First-principles data

1. CaTi2O4-type MgAl2O4: LDA theoretical widest gap near the Fermi level 5.196 eV, theoretical gap between filled and empty levels 5.196 eV
2. orthorhombic Cs4CuBr3 in Cmmm: PET-MAD-S 1.6 (machine-learned potential) bulk modulus 10 GPa
3. NbMn2S6, free-standing 2D crystal: r2SCAN lattice constant a 3.362 Å, lattice constant b 17.32 Å, height between the outermost atoms 2.957 Å
4. monoclinic CoPdAs6 in C2/m, (100) facet, slab thickness = 8.4 Å: PBEsol density of states within about 0.2 eV of the Fermi level 0.264 states/eV per atom
5. Co3Pd2Ni3 in R3m, (11-20) surface, 6.4 Å film: r2SCAN net moment 1.12 μB per atom
6. tetragonal LaIrGa3 in I4mm, (100) facet, slab thickness = 6.4 Å: PBEsol surface energy 1.30 J/m²
7. 1T-PtTe2, cobalt-on-platinum substitution, 1-in-9 replacement: AM05 (remark: doubtful: it includes the strain energy of another functional's geometry) substitution energy 0.46 eV
8. hexagonal TiCu3 in P6_3/mmc: PET-OMAD-S (machine-learned potential) energy of formation -0.02 eV per atom